crystal, system, theory, remark, "change in transition-state energy from the clean surface, with both energies relative to the gas [eV]"
SiH₃CH₃* → CH₃* + SiH₃* on Si-terminated NbSi₂(10-12) with 13.7 preadsorbed Si atoms/nm², 1.53 nm² cell, RPBE//rev-vdW-DF2, the layer has a lower arrangement that the search missed; the clean surface was searched harder than the layer; it binds differently on the clean surface, 0.88
the reaction Ti(CH3)Cl3* → Ti(CH3)Cl2* + Cl* on Al-terminated Al3Ti(110) precovered with 17.1 H per nm², 1.4 nm² cell, optB88-vdW//rev-vdW-DF2, the same calculation in rev-vdW-DF2 missed its lab check on clean surfaces' barriers; the search may have missed a lower arrangement of the layer; it binds differently on the clean surface, 0.67
reaction Ti(CH3)2Cp2* → Ti(CH3)2(Cp)* + (Cp)* on Si-terminated C54-TiSi2(111) precovered with 8.8 Si per nm², 1.82 nm² cell, r2SCAN+rVV10//rev-vdW-DF2, the same calculation in rev-vdW-DF2 missed its lab check on clean surfaces' barriers; the search may have missed a lower arrangement of the layer; it binds differently on the clean surface, 0.07
reaction Ru(cymene)(chd)* → Ru(cyclo[CH2CHCHCHCHCH])(cymene)* + H* on Ru(0001) precovered with 7.5 O per nm², "1.59 nm² cell, chd: 1,3-cyclohexadiene, cymene: p-cymene", optB88-vdW//rev-vdW-DF2, the same calculation in rev-vdW-DF2 missed its lab check on clean surfaces' barriers; it binds differently on the clean surface, 0.16
reaction Rh(EtCp)(chd)* → Rh(cyclo[C(CHCH3)CHCHCHCH])(chd)* + H* on Rh(111) precovered with 5.7 NH per nm², "1.57 nm² cell, chd: 1,3-cyclohexadiene", RPBE//rev-vdW-DF2, "the barrier may be too high, as the path starts above the reactants' lowest state; it binds differently on the clean surface", 1.52
reaction MoHCp(CO)3* → MoH(cyclo[CCHCHCHCH])(CO)3* + H* on Mo(110) precovered with 11.4 H per nm², 1.75 nm² cell, optB88-vdW//rev-vdW-DF2, "the same calculation in rev-vdW-DF2 missed its lab check on clean surfaces' barriers; the barrier may be far too high, as the path may not begin at the reactant's lowest pose; it binds differently on the clean surface", 1.05
reaction TiI4* + Al* → TiI3* + AlI* on Al-terminated γ-TiAl(110) precovered with 17.5 Al per nm², 1.37 nm² cell, optB88-vdW//rev-vdW-DF2, the same calculation in rev-vdW-DF2 missed its lab check on clean surfaces' barriers; it binds differently on the clean surface; the clean surface's value is doubtful, -0.93
AlI₃* → AlI₂* + I* step on an Al₃Sc(111) slab with Al/Sc termination and 2.5 acac per nm² already adsorbed, "2.03 nm² cell, acac: acetylacetonate", rev-vdW-DF2, "this method missed its lab check on clean surfaces' barriers; the layer rearranges into a higher form than its reference, and a lower one may exist; the clean surface's cell may differ in width", 0.79
the reaction SiH3CH3* → SiH2CH3* + H* on Si-terminated MnP-type RhSi(011) (axes b < a < c) precovered with 10.1 F per nm², 1.58 nm² cell, rev-vdW-DF2, "this method missed its lab check on clean surfaces' barriers; the layer has a lower arrangement that the search missed; the surface itself rearranges; counts from the reactant's rearranged layer; may include a further rebuilding of the surface; the barrier may be too low, as DFT didn't follow the whole path; it binds differently on the clean surface", -0.17
reaction Pt(CH2CHCH2)2* → Pt(CH2CHCH2)(CH2CHCH)* + H* on Si-terminated PtSi(011) (axes b < a < c) precovered with 3.8 N(CH3)2 per nm², 1.58 nm² cell, RPBE//rev-vdW-DF2, it binds differently on the clean surface, 4.25
reaction Ir(cod)(Cp)* → Ir(cod)* + (Cp)* on Ir(111) precovered with 7.4 O per nm², "1.61 nm² cell, cod: 1,5-cyclooctadiene", RPBE//rev-vdW-DF2, DFT didn't follow the whole path; the clean surface's value is doubtful; it binds differently on the clean surface, 0.79
the reaction Ru(C6H6)(chd)* → Ru(cyclo[CCHCHCHCHCH])(chd)* + H* on Al-terminated RuAl(100) precovered with 22.3 Ru per nm², "1.61 nm² cell, chd: 1,3-cyclohexadiene", rev-vdW-DF2, "this method missed its lab check on clean surfaces' barriers; the barrier may be far too high, as the path may not begin at the reactant's lowest pose; the program warned about an electronic state; the search may have missed a lower arrangement of the layer; a lower path, on which other bonds change too, may exist; the barrier may be too low, as DFT didn't follow the whole path; it binds differently on the clean surface", -5.35
reaction Cu(hfac)(cod)* → Cu(cyclo[CCH2CH2CHCHCH2CH2CH])(hfac)* + H* on Al-terminated θ-CuAl2(001) precovered with 1.6 hfac per nm², "1.83 nm² cell, cod: 1,5-cyclooctadiene, hfac: hexafluoroacetylacetonate", rev-vdW-DF2, "this method missed its lab check on clean surfaces' barriers; the barrier may be far too high, as the path may not begin at the reactant's lowest pose; the surface itself rearranges; the layer rearranges into a higher form than its reference, and a lower one may exist; it binds differently on the clean surface", 0.80
the reaction NiCl2* + Si* → NiCl* + SiCl* on Ni-terminated δ-Ni2Si(100) (axes b < a < c) precovered with 13.4 Si per nm², 1.05 nm² cell, RPBE//rev-vdW-DF2, "the clean surface's value is doubtful; the barrier may be too low, as DFT didn't follow the whole path", 0.85
dissociation of adsorbed Si₂H₆ into SiH₃SiH₂* and H* on Si-terminated MoSi₂(112) (tetragonal phase) bearing 4.0 PF₃ per nm², 1.24 nm² cell, rev-vdW-DF2, "this method missed its lab check on clean surfaces' barriers; the layer has a lower arrangement that the search missed; the surface itself rearranges; counts from the reactant's rearranged layer; the top may be too high, as its layer is in a higher form than the reactant's; the search may have missed a lower arrangement of the layer; it binds differently on the clean surface", -0.03
reaction Si3H8* → SiH3SiH2* + SiH3* on Ru/Si-terminated CsCl-type RuSi(110) precovered with 6.2 CO per nm², 0.97 nm² cell, RPBE//rev-vdW-DF2, "the barrier may be too high, as the path starts above the reactants' lowest state; the saddle has no imaginary mode on a rigid slab; the surface itself rearranges; the clean surface was searched harder than the layer", 2.82